## AuK₃Na₂O₂Te (space group P4̄m2)
PBEsol results
volume: 26.4 Å³/atom

## Cu₂FrLiNa₂P₂ (space group C2/m), P = 2 GPa
HSE06 results
onset of strong absorption (10 per μm): 1.896 eV
reflectance at 589 nm: 34.21 %
refractive index at 589 nm: 3.614
extinction coefficient at 589 nm: 0.826
refractive index at 193 nm: 1.357
extinction coefficient at 193 nm: 1.711

## intermetallic Ag₄Au₅Zn (space group P2/m), -0.5% [100] uniaxial strain
PET-MAD-S 1.6 (machine-learned potential) results
volume: 17.3 Å³/atom

## lanthanum aluminum sulfide LaAlS₃ (space group R3̄c), -1.5% [11̄00] uniaxial strain
PET-MAD-S 1.6 (machine-learned potential) results
energy relative to the unstrained cell: 1.252 meV/atom
uniaxial stress, positive in tension: -1.376 GPa